Simulation summary

We ran HSE on neutral V_In (site 1 of 3) in orthorhombic AlIn5 (#65) (36-atom cell, Al-rich) (remark: doubtful: it includes the strain energy of another functional's geometry) and found that its formation enthalpy is 0.22 eV.
When a neutral Mo vacancy (next to 4 Al, 9 Mo and 1 Ti) in TiMo5Al2 (R-3m) (32-atom cell, from the pure elements) is calculated with SOGGA11 (remark: doubtful: it includes the strain energy of another functional's geometry), the formation enthalpy is -0.41 eV.
When neutral V_Sc in orthorhombic ScGe3 (#63) (32-atom cell, Ge-rich) is calculated with r2SCAN+SOC (remark: doubtful: it includes the strain energy of another functional's geometry), the formation enthalpy is 2.11 eV.
We ran r²SCAN on neutral Cd_S in tetragonal CdYb2S4 (#141) (28-atom cell, from the pure elements) (remark: doubtful: a label or description may not fit the structure that was computed) and found that its formation enthalpy is 0.96 eV.